Simulation summary

Q: What does r²SCAN give for a dilute Ta solute in Ti3AlC4 [Pm-3m]?
A: The heat of solution of Ta is -4.22 eV, the heat of solution of Ta at saturation is -2.30 eV and the change of volume by one atom of Ta is 2.9 Å³.

Q: What does r²SCAN give for dilute-limit Ta incorporation in B1 ZrC?
A: The heat of solution of Ta is -1.80 eV, the heat of solution of Ta at saturation is -0.08 eV and the change of volume by one atom of Ta is -4.8 Å³.

Q: What does r²SCAN give for a dilute Ta solute in V5SiC2 [I4/mcm]?
A: The heat of solution of Ta is 0.11 eV, the heat of solution of Ta at saturation is 0.62 eV and the change of volume by one atom of Ta is 4.8 Å³.

Task: estimate the r²SCAN result for a dilute Ta solute in Ti3InC2 [P63/mmc].
Answer: heat of solution of Ta -1.36 eV, heat of solution of Ta at saturation -0.48 eV and change of volume by one atom of Ta 1.5 Å³

Q: What does r²SCAN give for a dilute Ta solute in Ti3B4 [Immm]?
A: The heat of solution of Ta is -0.36 eV, the heat of solution of Ta at saturation is -0.06 eV and the change of volume by one atom of Ta is 1.3 Å³.